Formula	Space group	System	Theory	Remark	Result
β-silicon nitride	P6₃/m, hexagonal	B_Si, charge state -1	r2SCAN meta-GGA	-	Bader charge of N (mean over 4 atoms 1.6 Å from the defect's centre) -2.26 e; Bader charge of Si (mean over 2 atoms 2.8 Å from the defect's centre) 3.08 e; Bader charge of Si (mean over 2 atoms 2.9 Å from the defect's centre) 3.07 e; Bader charge of Si (mean over 4 atoms 3.0 Å from the defect's centre) 3.07 e; Bader charge of N (one atom 3.2 Å from the defect's centre) -2.31 e; Bader charge of N (one atom 3.3 Å from the defect's centre) -2.32 e
α-cristobalite SiO₂(101) surface with 4.9 single silanol groups per nm²	-	N atom (in C7H19HfN2O; bonded to 2 C and Hf; one of 2 alike) of the adsorbed product of the step O-Hf(NEtMe)3* + MeOH → O-Hf(NEtMe)2(OMe)* + HNEtMe (earlier: Hf(NEtMe)4 binds at O-H and loses NEtMe as HNEtMe), surface concentration Γ = 0.61 nm⁻²	r2SCAN on r2SCAN+rVV10 geometries	the product may have lower forms	Bader charge of N (ground state) -1.30 e; Bader charge of N (with the core hole, counting its charge) -1.20 e; adsorbate's gain of Bader electrons with the core hole (which overstates the charge transfer) 0.11; range of the initial-state N 1s shifts over the like atoms (highest less lowest) 0.28 eV